First-principles data

P2Pt2U in P4/nmm, #129
functional: LDA+SOC
magnetic moment: 0.37 μB per atom

AlGa2HfZn3 in C2/m, #12, ordered C2/m structure with 33% unlike-atom pairs
functional: HSE
remark: doubtful: it includes the strain energy of another functional's geometry
ΔE_f: -0.19 eV/atom

SbAl4PAs4 in Imm2, at 4 GPa
functional: GFN1-xTB (tight binding)
V/N: 21.8 Å3/atom

Co2CuTi3 in P4/mmm, #123, shear strain of +1.5% between the [001] and [100] directions
functional: r²SCAN
avg. NN distance r_NN: 2.557 angstrom
minimum distance from Co to its nearest neighbors: 2.540 angstrom
longest Co–neighbour distance in the first coordination sphere: 2.582 angstrom

IrMoRhTa in Pmmm, #47, lattice parameters set to WMoIrRh values
functional: HSE
density of states within about 0.2 eV of the Fermi energy: 0.607 states/eV per atom
G_VRH: 151.7 GPa
polycrystalline Young's modulus (Hill): 397.7 GPa
Hill-averaged Poisson ratio: 0.311
polycrystalline longitudinal sound velocity: 5.805 km/s
polycrystalline transverse sound velocity: 3.041 km/s

Al2Ba2O5 in P4/mmm, #123, under 10 GPa pressure
functional: GGA-PBEsol
V/N: 12.5 Å3/atom

AuInPd in I4mm, #107
functional: r²SCAN
density of states within about 0.2 eV of the Fermi energy: 0.337 states/eV per atom
avg. Fermi velocity v_F: 11.07 10⁵ m/s

AsCeSb in P4/nmm, #129
functional: SevenNet-0 (machine-learned potential)
V/N: 25.8 Å3/atom

GeHfLiRh in F-43m, #216
functional: vdW-DF-C09
remark: doubtful
harmonic mean of the directional hole effective masses: 0.618 m_0

CuPt5 in P-62m, #189, shear strain of +3.6% between the [0001] and [1-100] directions
functional: HSE
calculated energy band gap: 0.00 eV

Sc5Bi4Se in Immm
functional: SevenNet-l3i5 (machine-learned potential)
bulk modulus B_0: 61 GPa

ordered BaCoSi0.25Ge0.75 in I4mm, #107
functional: N12
V/N: 25.6 Å3/atom

C3Ge5Si4 in Pm, #6, shear strain of +3.6% between the [001] and [010] directions
functional: vdW-DF2
calculated energy band gap: 0.00 eV

HfNiSi3 in Cmmm, #65
functional: r²SCAN
ΔE_f: -0.54 eV/atom

FeNbO6Sr2 in C2/m, #12
functional: SevenNet-0 (machine-learned potential)
remark: not the ground state
lowest q = 0 optical phonon frequency ν_opt (minus sign if imaginary): 27.47 cm⁻¹

As4HfNbTi4Zr2 in Amm2, #38
functional: HSE
calculated energy band gap: 0.00 eV